wurtzite-derived BeSiN2, face: (1 2 0) by a search for surface states (r2SCAN) → calculated portion of the bandgap spanned by surface states 3.00 eV, calculated extension of filled surface states into the gap from the valence band edge 1.16 eV, calculated extent of unoccupied surface states into the band gap 1.84 eV